Calculated properties

r2SCAN gives Sr2NiPd3Sb4 (No. 115) a density ρ of 7.54 g cm⁻³.
r2SCAN predicts that Fe2Si3 (P-4c2) has a density ρ of 5.55 g cm⁻³.
r²SCAN+rVV10 predicts that Ba3MnPuS6 (No. 167) has a density ρ of 5.29 g cm⁻³.
r2SCAN predicts that Ca5P3F (No. 193) has a density ρ of 2.71 g cm⁻³.
r2SCAN gives Co5Ge3 (Cmmm) a density ρ of 9.22 g cm⁻³.
r2SCAN gives Ca3V2O8 (R-3m) (remark: elastically unstable) a density ρ of 3.51 g cm⁻³. Experimentally, Ca3V2O8 (II, trigonal, R3c) has a density of 3.172 g/cm³.
r2SCAN predicts that AgZn3Ga4 (No. 12) has a density ρ of 7.23 g cm⁻³.
r2SCAN gives hexagonal Cu3P a density ρ of 7.49 g cm⁻³. In the lab, it shows a density of 7.15 g/cm³.
r²SCAN+U predicts that Sr2MnSnO6 (No. 225) has a density ρ of 6.10 g cm⁻³.
r2SCAN gives In6GaSn2 (No. 12) a density ρ of 7.07 g cm⁻³.
r2SCAN gives Zr7Co2Se2 (No. 44) a density ρ of 7.05 g cm⁻³.
r2SCAN predicts that BaOsF6 (No. 148) has a density ρ of 6.39 g cm⁻³.
r2SCAN gives Ca2Pt4CuSb3 (P-4m2) a density ρ of 10.1 g cm⁻³.
r²SCAN+U gives Sr4Ti4O11 (No. 25) a density ρ of 4.95 g cm⁻³.
r²SCAN+rVV10 gives Ba2PtAu3Sb4 (No. 115) a density ρ of 9.96 g cm⁻³.
r²SCAN+U predicts that FeAu3O6 (C2/m) has a density ρ of 9.53 g cm⁻³.
r2SCAN gives HfVSn (No. 129) (remark: elastically unstable) a density ρ of 9.89 g cm⁻³.
r²SCAN+U predicts that SnMoF5 (C2/c) has a density ρ of 4.83 g cm⁻³.
r2SCAN gives Ag7Zn4Al (No. 12) a density ρ of 9.06 g cm⁻³.
r2SCAN gives CeRhSi2 (No. 63) a density ρ of 6.71 g cm⁻³.
r2SCAN predicts that Yb2TeO6 (No. 150) has a density ρ of 7.95 g cm⁻³.
r2SCAN predicts that Ba2Pd4ZnAs3 (No. 115) has a density ρ of 7.87 g cm⁻³.
r2SCAN predicts that BiMg2O2(AsO4) (No. 63) has a density ρ of 5.44 g cm⁻³.
r2SCAN predicts that Ba4MgTa10O30 (Imm2) has a density ρ of 7.86 g cm⁻³.
r2SCAN predicts that Ti4MoCu (No. 123) has a density ρ of 6.18 g cm⁻³.
r2SCAN gives Ba4Sn2O (P21/m) (remark: elastically unstable) a density ρ of 4.83 g cm⁻³.
r2SCAN gives Ba2BiSbO6 (R-3) a density ρ of 7.41 g cm⁻³.
r2SCAN gives Y2Ga9Sn (No. 123) (remark: elastically unstable) a density ρ of 6.50 g cm⁻³.
r2SCAN gives ScCo2In (No. 51) a density ρ of 6.96 g cm⁻³.
r²SCAN+rVV10 predicts that Ag2MgAsSe4 (No. 82) (remark: elastically unstable) has a density ρ of 5.00 g cm⁻³.
r2SCAN predicts that Ba2AgAu4In3 (No. 115) has a density ρ of 9.65 g cm⁻³.
r²SCAN+rVV10 gives MnSb4Se7 (No. 8) a density ρ of 5.63 g cm⁻³.